{"formula": "the reaction Ti(cyclo[CCHCHCHCH])* → Ti* + cyclo[CCHCHCHCH]* on Si-terminated C54-TiSi2(111)", "xc": "RPBE//rev-vdW-DF2", "remark": "this method puts whole depositions too far uphill; the surface itself rearranges", "ΔE_rxn (species adsorbed separately) [eV]": 1.70}
{"formula": "clean Mo(110)", "case": "reaction [C4H9O3P]H* + MoO2Cl2 → [C4H9O3P]MoOCl2(OH)* at a full inhibitor layer of butylphosphonic acid (bound by BuPO3H2 → PC4H10O3* + ½ H2; 5.9 per nm²), surface cell area 1.54 nm²", "xc": "rev-vdW-DF2//r2SCAN+rVV10", "remark": "not checked against measurements", "reaction energy to the adsorbed products, relative to the separated reactants [eV]": -0.36}